crystal, space group, system, theory, remark, result
TiNiCo6, Fm-3m, -, PBEsol+SOC, -, density of states within about 0.4 eV of the Fermi energy 1.204 states/eV per atom; largest local spin magnetic moment μ_spin 1.376 μ_B; highest atom-resolved orbital moment m_L in absolute value 0.070 μ_B
Ti6RuAlC4, P-6m2, "Si_Al center, 1 of 4 replaced", DFT-r2SCAN, -, density of states within about 0.4 eV of the Fermi energy 0.363 states/eV per atom
LaZnAl, C2/m, -, DFT-PBEsol, -, density of states within about 0.4 eV of the Fermi energy 0.593 states/eV per atom
MgCrPd6, P4/mmm, "V_Pd^× center (next to 4 Cr and 8 Pd), supercell of 32 atoms", DFT-r2SCAN, -, density of states within about 0.4 eV of the Fermi energy 0.872 states/eV per atom; total magnetic moment per cell 0.002 μ_B; largest local spin magnetic moment μ_spin 3.466 μ_B
rock-salt titanium mononitride, -, -, DFT (LDA), -, density of states within about 0.4 eV of the Fermi energy 0.413 states/eV per atom
Au7Ag3Sn2, P2/m, -, DFT (LDA), -, density of states within about 0.4 eV of the Fermi energy 0.361 states/eV per atom
Al2NP, P-4m2, -, rMS-RPBEl, "doubtful: the average over energy may be far from the value at the Fermi level itself, and can even change the other way", density of states within about 0.4 eV of the Fermi energy 0.135 states/eV per atom
Cu2Al3, P-3m1, "Rh substituting for Al (6-fold site), 1 in 18", DFT-r2SCAN, -, density of states within about 0.4 eV of the Fermi energy 0.241 states/eV per atom
Cu3AsS4, I-42m, -, PBEsol+D3(BJ), -, density of states within about 0.4 eV of the Fermi energy 0.252 states/eV per atom
Ir7Rh3, P-1, "Pt_Rh center (next to 12 Ir), 1 of 9 replaced", DFT-HSE06, -, density of states within about 0.4 eV of the Fermi energy 0.784 states/eV per atom
Mo3Ru, Pm-3n, "V_Ru^× center, supercell of 32 atoms", DFT-HSE06, -, density of states within about 0.4 eV of the Fermi energy 0.836 states/eV per atom
LaPtSb, P63mc, "V_La^× center, supercell of 24 atoms", DFT-HSE06, -, density of states within about 0.4 eV of the Fermi energy 0.360 states/eV per atom